{"compound": "H2 adsorbed on Ru(0001) precovered with 1.9 dmpd per nm²", "system": "1.59 nm² cell, dmpd: 2,4-dimethylpentadienyl", "method": "rev-vdW-DF2", "remark": "an adsorbed state may be short-lived", "Bader charge on the adsorbate (net) [e]": -0.10, "Δφ on adsorption [eV]": 0.02, "highest harmonic wavenumber of the adsorbate [cm⁻¹]": 2046}
{"compound": "CH3C(N)NC(CH2)CO on Cu(111)", "method": "rev-vdW-DF2", "Bader charge on the adsorbate (net) [e]": -1.18, "work function change upon adsorption at one adsorbate per 0.9 nm² [eV]": -0.23, "highest harmonic wavenumber of the adsorbate [cm⁻¹]": 3102}
{"compound": "MoHF5 on Mo(110)", "method": "rev-vdW-DF2", "remark": "some starts fell apart, so it may be short-lived", "Bader charge on the adsorbate (net) [e]": -1.90, "work function change upon adsorption at one adsorbate per 1.12 nm² [eV]": 1.01, "highest harmonic wavenumber of the adsorbate [cm⁻¹]": 1513}
{"compound": "H2 on the bare iridium (111) surface", "system": "associative (non-dissociative) adsorption at 0.98 nm⁻²", "method": "r2SCAN+rVV10", "remark": "at best metastable, as a reacted form is lower in r2SCAN+rVV10", "Bader charge on the adsorbate (net, positive for electron loss) [e]": -0.01, "ΔΦ [eV]": -0.05}
{"compound": "aniline adsorbed on bare monoclinic HfO2(-111)", "system": "associative (non-dissociative) adsorption at 0.76 nm⁻²", "method": "r2SCAN+rVV10", "Bader charge on the adsorbate (net, positive for electron loss) [e]": 0.08, "adsorption-induced vacuum level shift [eV]": -0.69}
{"compound": "acetic acid adsorbed on bare α-quartz SiO2(0001), closed by siloxane bridges", "system": "associative (non-dissociative) adsorption at 0.70 nm⁻²", "method": "r2SCAN+rVV10", "Bader charge on the adsorbate (net, positive for electron loss) [e]": 0.00, "adsorption-induced vacuum level shift [eV]": -0.19}
{"compound": "SiCl2N(CH3)2 on Co/Si-terminated CoSi2(110)", "method": "rev-vdW-DF2", "Bader charge on the adsorbate (net) [e]": -0.22, "work function change upon adsorption at one adsorbate per 1.21 nm² [eV]": -0.30, "highest harmonic wavenumber of the adsorbate [cm⁻¹]": 3024}
{"compound": "CO2 adsorbed on β-Si3N4(0001) with 6.0 OH and 6.0 NH per nm²", "system": "coverage 0.67 per nm², intact", "method": "r2SCAN+rVV10", "remark": "the surface is metastable, as it has a lower form", "Bader charge on the adsorbate (net, positive for electron loss) [e]": -0.01, "adsorption-induced vacuum level shift [eV]": -0.07}
{"compound": "CH2CNC on Rh(111)", "method": "rev-vdW-DF2", "Bader charge on the adsorbate (net) [e]": -0.57, "work function change upon adsorption at one adsorbate per 1.01 nm² [eV]": -0.11, "highest harmonic wavenumber of the adsorbate [cm⁻¹]": 3049}
{"compound": "MoOCl4 adsorbed on amorphous Al2O3 with 7.2 OH per nm²", "system": "coverage 0.90 per nm², intact", "method": "r2SCAN+rVV10", "remark": "one small patch, and a learned potential made the glass; the surface is metastable, as it has a lower form", "Bader charge on the adsorbate (net, positive for electron loss) [e]": -0.09, "adsorption-induced vacuum level shift [eV]": 0.72}
{"compound": "PH3 adsorbed on the hydroxylated (0001) surface of wurtzite ZnO with 5.6 bridging OH per nm²", "system": "associative (non-dissociative) adsorption at 0.92 nm⁻²", "method": "r2SCAN+rVV10", "remark": "the slab has an unscreened polarization field; a bond of the surface opens", "Bader charge on the adsorbate (net, positive for electron loss) [e]": 0.10, "adsorption-induced vacuum level shift [eV]": -0.11}
{"compound": "H2O on mono-Br-terminated Si(100)-(2×1), both dimer atoms carrying one Br each", "system": "associative (non-dissociative) adsorption at 0.85 nm⁻²", "method": "r2SCAN+rVV10", "Bader charge on the adsorbate (net, positive for electron loss) [e]": -0.04, "adsorption-induced vacuum level shift [eV]": -0.19}